DFT results

crystal, space group, case, theory, remark, result
Nd₃Pd₅Sn₅, "C2/m, monoclinic", (100) face, r²SCAN, "on the Nd side of (100), with the saddle 0.20 eV below the gas", r2SCAN E_act for surface dissociation of H₂O (gas-phase initial state) 0.00 eV
NiAuIn, "P6₃/mmc, hexagonal", (101̄2) face, r²SCAN, "on (10−12), next to Ni", r2SCAN E_act for surface dissociation of H₂O (gas-phase initial state) 0.43 eV; r2SCAN H₂O* dissociation barrier 0.95 eV; ETS for H₂O dissociation in r2SCAN 0.434 eV
MnFe₆Ga₆, "R3̄m, rhombohedral", (112̄0) face, r²SCAN, "on (11−20), next to Fe", r2SCAN E_act for surface dissociation of H₂O (gas-phase initial state) 0.32 eV; r2SCAN H₂O* dissociation barrier 0.86 eV; ETS for H₂O dissociation in r2SCAN 0.325 eV
Ti6VGa5, P2/m, (001) surface, r²SCAN, "on (001), with the saddle 0.42 eV below the gas", r2SCAN E_act for surface dissociation of H₂O (gas-phase initial state) 0.00 eV
Mn₅B₃, "I4/mcm, tetragonal", (100) face, r²SCAN, "on the MnB side of (100), with the saddle 0.44 eV below the gas", r2SCAN E_act for surface dissociation of H₂O (gas-phase initial state) 0.00 eV
Ta5GeSi2, I4/mcm, (112) surface, r²SCAN, "on the Ta2Si side of (112), with the saddle 0.84 eV below the gas", r2SCAN E_act for surface dissociation of H₂O (gas-phase initial state) 0.00 eV
Zr₅N₂, "C2/c, monoclinic", (100) face, r²SCAN, "on the first side of (100), with the saddle 1.14 eV below the gas", r2SCAN E_act for surface dissociation of H₂O (gas-phase initial state) 0.00 eV
Ta8Sn, I4/mmm, (001) surface, r²SCAN, "on (001), with the saddle 0.81 eV below the gas", r2SCAN E_act for surface dissociation of H₂O (gas-phase initial state) 0.00 eV